crystal; method; shortest adatom–Pd bond length at the saddle point of the hop with the lowest activation energy [angstrom]; height above the topmost atom of the clean surface at the saddle point of the lowest-barrier hop [angstrom]; Bader charge at the saddle point of the lowest-barrier hop [e]; magnitude of the adatom's Hirshfeld spin moment at the transition state of the lowest-barrier hop [μ_B]
Bi adatom on Pd(111); DFT (PBEsol); 2.55; 2.00; 0.61; 0.00